First-principles data

1. tetragonal Ni₈Sb (#139): r²SCAN average net Bader charge per Ni atom -0.05 e, average net Bader charge per Sb atom 0.36 e
2. triclinic CuW₂Cl₁₀ (#2): r2SCAN+U+rVV10 average net Bader charge per Cu atom 0.99 e, average net Bader charge per W atom 2.13 e, average net Bader charge per Cl atom -0.52 e
3. cubic TiCoPtZn (#216): r²SCAN average net Bader charge per Ti atom 1.52 e, average net Bader charge per Co atom -0.19 e, average net Bader charge per Pt atom -1.60 e, average net Bader charge per Zn atom 0.28 e
4. tetragonal Nb₃Ni₂ (#139): r²SCAN average net Bader charge per Nb atom 0.43 e, average net Bader charge per Ni atom -0.65 e
5. trigonal Rb₃CeNb₂O₈ (#164): r2SCAN+U average net Bader charge per Rb atom 0.86 e, average net Bader charge per Ce atom 2.20 e, average net Bader charge per Nb atom 2.64 e, average net Bader charge per O atom -1.26 e
6. triclinic LiMn₂(PO₄)₂·2H₂O (#1): r2SCAN+U average net Bader charge per Li atom 0.90 e, average net Bader charge per Mn atom 1.77 e, average net Bader charge per H atom 0.65 e, average net Bader charge per P atom 3.87 e, average net Bader charge per O atom -1.48 e
7. tetragonal Cs₃Sn₂I₅Cl₂ (#139): r2SCAN+rVV10 average net Bader charge per Cs atom 0.87 e, average net Bader charge per Sn atom 1.04 e, average net Bader charge per I atom -0.63 e, average net Bader charge per Cl atom -0.78 e
8. orthorhombic Y₃Mg₂Ni₂ (#65): r²SCAN average net Bader charge per Y atom 1.28 e, average net Bader charge per Mg atom -0.37 e, average net Bader charge per Ni atom -1.55 e
9. orthorhombic La₅NiGa₂ (#55): r²SCAN average net Bader charge per La atom 1.02 e, average net Bader charge per Ni atom -1.70 e, average net Bader charge per Ga atom -1.71 e
10. orthorhombic Ti₆WAl₅ (#65): r²SCAN average net Bader charge per Ti atom 0.88 e, average net Bader charge per W atom -2.12 e, average net Bader charge per Al atom -0.64 e
11. Sr2RuAuN (P4/mmm): r²SCAN average net Bader charge per Sr atom 1.40 e, average net Bader charge per Ru atom -0.21 e, average net Bader charge per Au atom -1.16 e, average net Bader charge per N atom -1.42 e
12. V6Ga2N (I4/mmm): r²SCAN average net Bader charge per V atom 0.62 e, average net Bader charge per Ga atom -0.94 e, average net Bader charge per N atom -1.81 e
13. monoclinic CsIBr₄ (#15): r2SCAN+rVV10 average net Bader charge per Cs atom 0.86 e, average net Bader charge per I atom 0.81 e, average net Bader charge per Br atom -0.42 e
14. orthorhombic AgAu₂GeSe₄ (#23): r2SCAN+rVV10 average net Bader charge per Ag atom 0.36 e, average net Bader charge per Au atom 0.07 e, average net Bader charge per Ge atom 0.99 e, average net Bader charge per Se atom -0.37 e
15. triclinic Cu₅Au₄Al (#2): r²SCAN average net Bader charge per Cu atom 0.20 e, average net Bader charge per Au atom -0.72 e, average net Bader charge per Al atom 1.86 e
16. Cs2MgZn3F12 (R-3m): r²SCAN average net Bader charge per Cs atom 0.95 e, average net Bader charge per Mg atom 1.79 e, average net Bader charge per Zn atom 1.69 e, average net Bader charge per F atom -0.73 e